Simulation summary

Crystal  Case  Functional  Remark  Energy of the transition state less that on the clean surface, both relative to the gas [eV]
Co(CH2CHCH2)(CO)3* + H* → Co(CO)3* + CH3CHCH2* on Si-terminated CoSi2(111) with a H precoverage of 8.1 per nm²  1.49 nm² cell  rev-vdW-DF2  this method missed its lab check on clean surfaces' barriers; the layer has a lower arrangement that the search missed; the barrier may be far too high, as the path may not begin at the reactant's lowest pose; the clean surface's value is doubtful; only an estimate, as no saddle converged; it binds differently on the clean surface; the clean surface's cell may differ in width  0.11